First-principles data

Compound, System, Method, Remark, log10 k_des (s⁻¹) at 200 °C, log10 k_des (s⁻¹) at 300 °C, log10 k_des (s⁻¹) at 400 °C
CH₂NH on Al/Cu-terminated θ-CuAl₂(101), -, detailed balance with unit sticking on RPBE//rev-vdW-DF2, the same calculation in rev-vdW-DF2 missed its lab check on binding energies, 8.4, 10.0, 11.1
SiBr₂ on (010)-oriented ScSi with a mixed Sc/Si terminating layer (crystal axes chosen so that c < a < b), -, detailed balance with unit sticking on r2SCAN+rVV10//rev-vdW-DF2, the same calculation in rev-vdW-DF2 missed its lab check on binding energies, -21.4, -14.8, -10.2
AlHCl₂ adsorbed on the Al-terminated Ni₂Al₃(10-11) surface, -, detailed balance with unit sticking on RPBE//rev-vdW-DF2, the same calculation in rev-vdW-DF2 missed its lab check on binding energies, -0.4, 2.6, 4.7
RuF₅ on Al/Ru-terminated RuAl(110), -, detailed balance with unit sticking on r2SCAN+rVV10//rev-vdW-DF2, the same calculation in rev-vdW-DF2 missed its lab check on binding energies; the slab's lower magnetic state isn't used, -40.4, -30.3, -23.2
Co(acac)3 adsorbed on Co/Si-terminated CoSi2(110), acac: acetylacetonate, detailed balance with unit sticking on rev-vdW-DF2, this method missed its lab check on binding energies, 2.0, 5.7, 8.2
SiH₃OCH₃ adsorbed on a Si-terminated ZrSi₂(021) slab (axes c < a < b), -, detailed balance with unit sticking on r2SCAN+rVV10//rev-vdW-DF2, the same calculation in rev-vdW-DF2 missed its lab check on binding energies, 7.7, 9.5, 10.8
Ir(CH₂CHCH₂)₃/Ir(100), -, detailed balance with unit sticking on optB88-vdW//rev-vdW-DF2, the same calculation in rev-vdW-DF2 missed its lab check on binding energies, -1.1, 2.2, 4.5
CH₃N(CH₃)CH₂C(CH₃)O adsorbed on the Al-terminated NiAl(100) surface, -, detailed balance with unit sticking on optB88-vdW//rev-vdW-DF2, the same calculation in rev-vdW-DF2 missed its lab check on binding energies, -16.2, -9.8, -5.4
"HBr* on TiSi₂(131) (C54 phase, Si/Ti termination, cell with a < b < c)", -, detailed balance with unit sticking on r2SCAN+rVV10//rev-vdW-DF2, "the same calculation in rev-vdW-DF2 missed its lab check on binding energies; some starts fell apart, so it may be short-lived", 7.2, 8.4, 9.2
cyclo[CHCHCHCHCHCHCHCH] adsorbed on Al/Cu-terminated η2-CuAl(001) (axes b < c < a), -, detailed balance with unit sticking on rev-vdW-DF2, this method missed its lab check on binding energies, -8.2, -3.7, -0.5